DFT-PBEsol predicts that a 2D sheet of AuF2 (gold fluoride) (remark: doubtful: it relaxed to a cell whose proportions differ from the given one's by over 8%) has a density of states within about 0.4 eV of the Fermi level of 0.454 states/eV per atom. DFT-PBE gives Co2TiRuSi8 (cobalt titanium ruthenium silicide) (Pmm2) (with the lattice vectors of Co2NiRuSi8) a density of states within about 0.4 eV of the Fermi level of 0.391 states/eV per atom. r²SCAN+rVV10 predicts that MgVPCl (P4/mmm) (-2.25% (001) biaxial strain) (remark: doubtful) has a density of states within about 0.4 eV of the Fermi level of 0.345 states/eV per atom. PW91 predicts that HfTi5N6 (hafnium titanium nitride) (P-6m2) has a density of states within about 0.4 eV of the Fermi level of 0.381 states/eV per atom. AM05 gives Mg2Mn2N (magnesium manganese nitride) (P4/mmm) a density of states within about 0.4 eV of the Fermi level of 0.738 states/eV per atom and a largest spin moment on one atom of 3.893 μB. DFT (LDA) gives ordered Sn0.5Ge0.25Si0.25 (Cm) a density of states within about 0.4 eV of the Fermi level of 0.068 states/eV per atom. DFT-PBEsol predicts that TiVC2 (titanium vanadium carbide) (Fd-3m) has a density of states within about 0.4 eV of the Fermi level of 0.408 states/eV per atom. DFT-PBEsol predicts that Mg3Mn4O7 (magnesium manganese oxide) (Immm) (-1.2% (100) biaxial strain) has a density of states within about 0.4 eV of the Fermi level of 0.288 states/eV per atom, a spin polarisation near the Fermi level of 11.74 %, a largest spin moment on one atom of 4.179 μB, an energy relative to the unstrained cell of 2.876 meV/atom and a mean in-plane stress, positive in tension of -3.503 GPa. SCAN gives Pd8Pb3Si (P-6m2) a density of states within about 0.4 eV of the Fermi level of 0.455 states/eV per atom. DFT (LDA) gives NbWV2O8 (niobium tungsten vanadium oxide) (Cmm2) (spin-unpolarized) a density of states within about 0.4 eV of the Fermi level of 0.572 states/eV per atom. DFT-PBEsol gives Ge3Si3C2 (Pmm2) (+3.6% biaxial strain in the (001) plane, other dimensions held) a density of states within about 0.4 eV of the Fermi level of 0.146 states/eV per atom and a mean in-plane stress, positive in tension of 8.233 GPa. DFT-r2SCAN gives BaSrRuTiO6 (P4/nmm) a density of states within about 0.4 eV of the Fermi level of 0.157 states/eV per atom, a spin polarisation near the Fermi level of -60.51 % and a largest spin moment on one atom of 1.129 μB. DFT-PBEsol gives TaW intermetallic (Cmmm) a density of states within about 0.4 eV of the Fermi level of 0.728 states/eV per atom. PBE+D3(BJ) predicts that Nb2WMoS8 (niobium tungsten molybdenum sulfide) (Pmm2) (+1% uniaxial strain parallel to [100]) (remark: doubtful) has a density of states within about 0.4 eV of the Fermi level of 0.441 states/eV per atom. DFT (LDA) predicts that Hf5ZrN6 (hafnium zirconium nitride) (P2/m) has a density of states within about 0.4 eV of the Fermi level of 0.284 states/eV per atom. DFT-PBEsol gives GeSi14C (P3m1) (under uniaxial strain of +1.6% in the [11-20] direction, other dimensions fixed) a density of states within about 0.4 eV of the Fermi level of 0.078 states/eV per atom, an energy relative to the unstrained cell of 2.367 meV/atom and a uniaxial stress, positive in tension of 2.564 GPa. DFT (LDA) gives CoNi3Si8 (cobalt nickel silicide) (Cmmm) (+2% uniaxial strain parallel to [001]) a density of states within about 0.4 eV of the Fermi level of 0.220 states/eV per atom. DFT-PBEsol gives CoNi4Si10 (cobalt nickel silicide) (R-3m) (under uniaxial strain of -2.25% in the [0001] direction, other dimensions fixed) a density of states within about 0.4 eV of the Fermi level of 0.222 states/eV per atom, an energy relative to the unstrained cell of 6.528 meV/atom and a uniaxial stress, positive in tension of -7.428 GPa. DFT-PBE gives MoPt2Si3 (molybdenum platinum silicide) (Pmc2_1) (-1.5% uniaxial strain parallel to [001]) a density of states within about 0.4 eV of the Fermi level of 0.199 states/eV per atom. PW91 gives Pd5Ga3 intermetallic (Pbam) a density of states within about 0.4 eV of the Fermi level of 0.320 states/eV per atom. DFT-PBE gives NbIrGe (niobium iridium germanide) (Pnma) (+1.5% (001) biaxial strain) a density of states within about 0.4 eV of the Fermi level of 0.504 states/eV per atom, an energy relative to the unstrained cell of 7.407 meV/atom and a mean in-plane stress, positive in tension of 5.067 GPa. MS2 predicts that W5Mo2N7 (tungsten molybdenum nitride) (P-6m2) (+2% uniaxial strain parallel to [0001]) has a density of states within about 0.4 eV of the Fermi level of 0.528 states/eV per atom. DFT-r2SCAN gives TaRuS4 (tantalum ruthenium sulfide) (P2_1/c) (at a pressure of 5 GPa) a density of states within about 0.4 eV of the Fermi level of 0.420 states/eV per atom. DFT-PBE gives Zn7SnS4Se4 (Cmmm) a density of states within about 0.4 eV of the Fermi level of 0.096 states/eV per atom.